Calculated properties

Formula  Symmetry  Case  Functional  Remark  Result
Pb3SiGe2Cl18  R32  -  r²SCAN+D3(BJ)  doubtful: it includes the strain energy of another functional's geometry  ΔH_mix relative to PbGeCl₆ (P312) and PbSiCl₆ (P312) -0.024 meV atom⁻¹
Al₅InP₃As₃ (010) surface  Cm, monoclinic  6.0 Å slab  GGA-PBEsol  -  electron affinity (EA) 5.12 eV
MoSSe  -  freestanding sheet  r²SCAN  -  electron affinity (EA) 4.21 eV
PbCdSSe  R3m  neutral Se-on-Pb antisite, 28-atom cell  rVV10  -  mean outward relaxation of the nearest neighbours around the defect 0.164 Å; maximum change in position of a host atom 0.349 Å